With r²SCAN+rVV10, we obtain for a free-standing (112) film of 6 cation layers cut from anatase (I41/amd) TiO2 (at -2% biaxial strain, bare) (remark: not checked against measurements) a σ$_{xx}$ of the identically strained bulk (x ∥ 5.23 Å in-plane lattice vector, tensile > 0) of -5.52 GPa, a σ$_{yy}$ of the identically strained bulk (in-plane y ⊥ 5.23 Å lattice vector, tensile > 0) of -4.23 GPa, a magnitude of the in-plane shearing stress parallel to the cell's 5.23 Å side in a bulk crystal under identical strain of 0.01 GPa, a surface stress f along the 5.23 Å cell axis (f > 0 for tension) of -0.70 N/m, a surface stress τ transverse to the 5.23 Å unit-cell edge (τ > 0 tensile) of -0.58 N/m and an absolute in-plane shear surface stress parallel to the 5.23 Å cell edge of 0.00 N/m.